We ran DFT (PBEsol) on Mg<sub>2</sub>Ti<sub>3</sub>SnO<sub>10</sub> (space group Cm, No. 8) (remark: doubtful: it includes the strain energy of another functional's geometry) and found that its enthalpy of mixing ΔH<sub>mix</sub> from the Cmcm end members MgTi<sub>2</sub>O<sub>5</sub> and MgSn<sub>2</sub>O<sub>5</sub> is 21.11 meV atom⁻¹.